W4Mn3Cr5Ge2Si2 (space group Fmm2) by HSE06 → net magnetization 0.93 μ_B/atom
YMn3Al3GaO12 (space group R-3) by HSE06 (remark: not the ground state) → net magnetization 0.60 μ_B/atom
(001) Fe2PdNi6 surface (space group C2/m), 14.3 Å thin film by r²SCAN → net magnetization 1.18 μ_B/atom
(001) Ti4SnTe8 surface (space group F-43m), 16.9 Å thin film by LDA → net magnetization 0.14 μ_B/atom
HfV2SnS8 (space group Pm), isolated sheet, 1 layer thick by HISS → net magnetization 0.17 μ_B/atom
(110) CrGeO4 surface (space group I4_1md), 6.6 Å thin film by LDA → net magnetization 0.33 μ_B/atom
VH4O2Cl2 (space group C2/m) by MS-B86bl (remark: not the ground state; doubtful: it relaxed to a cell whose proportions differ from the given one's by over 8%) → net magnetization 0.33 μ_B/atom
Mn2CoNi3Au2N (space group Fmm2) by OFR2 → net magnetization 1.00 μ_B/atom